Calculated properties

compound & symmetry & system & theory & remark & result \\
\hline
TaMo intermetallic & C2/m, no. 12 & (100)-oriented surface, film thickness 7.9 Å & r2SCAN & doubtful & density of states N(E) averaged over approximately E$_F$ ± 0.2 eV 0.678 states/eV per atom \\
TiZn intermetallic & P4/mmm, no. 123 & (101)-oriented surface, film thickness 9.0 Å & r2SCAN & - & density of states N(E) averaged over approximately E$_F$ ± 0.2 eV 1.245 states/eV per atom \\
calcium palladium platinum germanide (CaPdPtGe$_2$) & I$\bar{4}$m2, no. 119 & (100)-oriented surface, film thickness 6.4 Å & HSE12s+SOC & - & density of states N(E) averaged over approximately E$_F$ ± 0.2 eV 0.293 states/eV per atom \\
SrMg$_6$La$_5$ intermetallic & - & (001) film, t$_{film}$ ≈ 8 Å, surface ∥ parent {110}_cubic, outermost La → Lu & LDA (VWN) & doubtful & density of states N(E) averaged over approximately E$_F$ ± 0.2 eV 1.155 states/eV per atom \\
Co$_4$Pd intermetallic & R$\bar{3}$m, no. 166 & (11$\bar{2}$0)-oriented surface, film thickness 5.1 Å & PBEsol & - & density of states N(E) averaged over approximately E$_F$ ± 0.2 eV 1.030 states/eV per atom; maximum local spin moment 1.944 Bohr magnetons \\
potassium hexafluoroplatinate(V) & R$\bar{3}$, no. 148 & (11$\bar{2}$0)-oriented surface, film thickness 7.4 Å & PBEsol & - & density of states N(E) averaged over approximately E$_F$ ± 0.2 eV 1.613 states/eV per atom \\
Nb$_2$W intermetallic & - & (001) film, roughly 10 Å in thickness, outermost Nb sites occupied by Mo & HSE06 & - & density of states N(E) averaged over approximately E$_F$ ± 0.2 eV 1.193 states/eV per atom \\
Ca$_2$C$_2$At(010) surface & C2/c, no. 15 & film thickness 4.2 Å & r2SCAN & doubtful & density of states N(E) averaged over approximately E$_F$ ± 0.2 eV 0.556 states/eV per atom \\
tantalum tungsten sulfide (Ta$_2$W$_3$S$_{10}$) & Cm, no. 8 & sheet, 2-layer stack & r2SCAN+D3(BJ) & - & density of states N(E) averaged over approximately E$_F$ ± 0.2 eV 0.302 states/eV per atom \\
TaNbCrRu intermetallic & - & (110) film, thickness t ≈ 11 Å & HSE06 & - & density of states N(E) averaged over approximately E$_F$ ± 0.2 eV 0.532 states/eV per atom \\
Ru2Rh2NiAl5 & - & (110) film, about 8 Å thick, with Ir for the outermost Ru & vdW-DF3-opt1 & - & density of states N(E) averaged over approximately E$_F$ ± 0.2 eV 0.456 states/eV per atom \\
calcium technetium fluoride (CaTcF$_6$) & Fm$\bar{3}$m, no. 225 & - & mBEEF & - & density of states N(E) averaged over approximately E$_F$ ± 0.2 eV 1.941 states/eV per atom \\
Ta2NbWRu2 & Cmmm, #65 & - & WC & - & density of states N(E) averaged over approximately E$_F$ ± 0.2 eV 0.752 states/eV per atom \\
RuRh$_4$Pt$_4$ intermetallic & - & (100) film, roughly 8 angstroms thick, using the ordered phase's crystallographic axes & PBEsol & - & density of states N(E) averaged over approximately E$_F$ ± 0.2 eV 1.525 states/eV per atom \\
ReMo2S5Te & Cm, No. 8 & freestanding sheet, 1 ML & rVV10 & - & density of states N(E) averaged over approximately E$_F$ ± 0.2 eV 0.495 states/eV per atom \\
BaNiCu$_2$ intermetallic & R$\bar{3}$m, no. 166 & (11$\bar{2}$0)-oriented surface, film thickness 8.3 Å & HISS & - & density of states N(E) averaged over approximately E$_F$ ± 0.2 eV 0.379 states/eV per atom \\